Compound, Space group, System, Theory, Remark, Result
A15 Ta3Au, -, "yttrium dopant on a tantalum site (YTa), 1 out of 24", HSE06, -, density of states within about 0.4 eV of the Fermi level 0.812 states/eV per atom
Zr2TiSnTe8, P2/m, "Se substituting for Te (next to 1 Sn, 1 Ti and 1 Zr), 1 in 16", HSE12s, -, density of states within about 0.4 eV of the Fermi level 0.312 states/eV per atom
Rh2Pt, "Pnma, orthorhombic", "neutral rhodium-on-platinum antisite (RhPt), 24 atoms per supercell", r2SCAN, -, density of states within about 0.4 eV of the Fermi level 1.500 states/eV per atom
fergusonite YNbO4, -, "rhenium dopant on an yttrium site (ReY), 1 out of 8", BLYP, -, net spin moment of the cell 2 μB; largest spin moment on one atom 1.671 μB
V2MoPd, -, "(110)-oriented slab, about 11 Å thick, with zinc in place of the outermost palladium", PBEsol, -, work function 4.78 eV
MnFe5Co2, Cmm2, "(010) surface, 5.9 Å film", PBEsol, "doubtful: the cells may be in different spin or electronic states, so their differences needn't come from the stated change", surface energy 2.85 J/m²
CaAgF4, "I41/a, tetragonal", "(101) slab, film thickness 9.9 Å", PBEsol, -, work function 6.90 eV
Ti3Mn4Cr, "Im-3m, cubic", -, r2SCAN, doubtful, magnetic moment 1.52 μB per atom